With HSE06 hybrid DFT, we obtain for Al₆Zn₆Y₂Gd (#69) a D(E) averaged from about 0.4 eV below to about 0.4 eV above E_F of 0.224 states/eV per atom, a near-E_F spin polarization of -2.75 %, a highest spin moment of any atom of 7.173 μ_B and an alloy formation enthalpy from the I4/mmm parent compounds YZn₂Al₂ and GdZn₂Al₂ of 0.047 meV per atom.
With HSE06 hybrid DFT, we obtain for the Zn(Ga) defect (next to 4 Cu, 9 Ga and 1 Sc) in Ga₇Cu₅Sc (#8) (1 in 14) a D(E) averaged from about 0.4 eV below to about 0.4 eV above E_F of 0.211 states/eV per atom.